First-principles data

amorphous InGaZnO4 of low density (5.53 g/cm³), O atom (bonded to 1 In, 2 Ga and 1 Zn; 3.05 Å from the defect) at interstitial H (charge -1; as H on metal; nearest metals Zn at 1.6 Å, Zn at 2.0 Å, Zn at 2.6 Å, Ga at 3.1 Å and Ga at 3.2 Å) | HSE06 on r2SCAN geometries (remark: such values missed their lab check; a learned potential made the glass; usually not the lowest form at this charge; the sign means little, as η is near 1) | ¹⁷O quadrupolar coupling constant C_Q 3.52 MHz